| Formula | Space group | Case | Method | Remark | Zinc-67 nuclear quadrupole coupling constant (NQCC) [MHz] | η_EFG | Integrated spin magnetization in the atom's Voronoi volume [electrons] | l = 0 projected spin population in the atom's PAW sphere [electrons] | d contribution to the site's PAW-sphere spin magnetisation [electrons] |
|---|---|---|---|---|---|---|---|---|---|
| wurtzite ZnO | P63mc | Li on Zn's site next to S on O's site, charge 0, spin 1/2, about Cs symmetry, nucleus: Zn with 3 O at 1.93 to 1.95 Å and 1 S at 2.30 Å, 2.3 Å from the atom with the most spin | HSE06 | this charge is never the stable one | 21.6 | 0.30 | 0.016 | -0.003 | 0.014 |